formula & space group & method & remark & energy of mixing ΔE_mix (reference states: BN and GaN, both in space group P6̄m2) [meV per atom] \\
\hline
Ga₅BN₆ & P6̄2m, hexagonal & PET-MAD-S 1.6 (machine-learned potential) & doubtful: it includes the strain energy of another functional's geometry & 137.7 \\